Formula; Symmetry; System; Method; Wavenumber of the lowest-lying optical phonon at the Brillouin zone centre (negative if imaginary) [cm^-1]
GeC; #166; constrained to the SiC lattice; GGA-PBE; 126.2
ordered Sn0.5Si0.5O2; #82; -; PET-MAD-S 1.6 (machine-learned potential); 123.8
ordered Ge0.625Si0.375; #156; +1.5% biaxial strain parallel to (0001); r²SCAN; 60.96
cubic Rb2S; -; -; GGA-PBEsol; 82.30
B2 CoSi; -; +3.6% biaxial strain parallel to (111); PET-OMat-S (machine-learned potential); 181.5
CdZnTe2; P-3m1; -; rev-vdW-DF2; 13.07
InAl7; P4/mmm; -; PET-OMat-S (machine-learned potential); 78.04
omega-phase Nb; -; -; GGA-PBE; -169.7